Task: estimate the a fit to the RPA's screening (on r2SCAN's bands) result for orthorhombic Ba2TeBr2 [Pnma].
Answer: screening parameter μ 1.16 Å⁻¹